{"compound": "AlGaB2N4", "space_group": "#8", "system": "-3% biaxial strain in (100), no Poisson relaxation", "method": "r2SCAN+D3(BJ)", "electron effective mass [mₑ]": 0.58}
{"compound": "TiCu2Cs2Se4", "space_group": "#132", "system": "pressure: 1 GPa", "method": "PBEsol", "electron effective mass [mₑ]": 0.74}
{"compound": "YSc2In2N5", "space_group": "R3m", "method": "PBE", "electron effective mass [mₑ]": 0.56}
{"compound": "Sn3Ni3Ti2Hf", "space_group": "#44", "method": "PBE", "remark": "doubtful", "electron effective mass [mₑ]": 0.68}